DFT results

Calculations on ZnO (space group P63mc) doped with 1.2×10²¹ cm⁻³ V (2.78% of the Zn sublattice) (neutral dopants arranged periodically, fixed undoped r2SCAN cell, without spin-orbit interaction) with LAK on r²SCAN geometries (remark: not checked against measurements) yield a calculated average energy of the spin-majority V d gap state, referenced to the valence-band maximum of 1.28 eV, a calculated bottom of the V d level in the majority-spin channel within the bandgap, relative to the valence band maximum of 1.27 eV, a calculated majority-spin V d gap-level top, E − E_VBM of 1.30 eV, an occupation of the V d level in the gap, majority spin of 100 % and a V-projected weight of the spin-majority V d gap state of 80 %.